Simulation summary

RPBE//rev-vdW-DF2 predicts that Cu(dmap)2 adsorbed on Al-terminated θ-CuAl2(001) precovered with 2.7 C2H5 per nm² (1.83 nm² cell, dmap: 1-dimethylamino-2-propoxide) (remark: the same calculation in rev-vdW-DF2 missed its lab check on clean surfaces; the surface itself rearranges; an adsorbed state may be short-lived; a bond is so stretched that an adsorbate may be little more than its pieces) has a weakening of adsorption relative to the clean surface (positive if weaker) of 1.05 eV.